Formula; Case; Functional; Remark; ¹⁷O quadrupole coupling C_Q (eQV_zz/h) [MHz]; Quadrupole asymmetry parameter η
InGaZnO₄ with an amorphous structure; "O atom (bonded to 2 In, 1 Ga and 1 Zn; 3.28 Å from the defect) at an O vacancy holding two H (charge +2; as one H on metal and a hydroxyl; the missing O was bonded to 2 Ga and 1 Zn; nearest metals Ga at 2.0 Å, Zn at 2.1 Å, Ga at 2.5 Å, Ga at 3.1 Å and In at 3.4 Å)"; r2SCAN; "such values missed their lab check; a learned potential made the glass"; -2.57; 0.55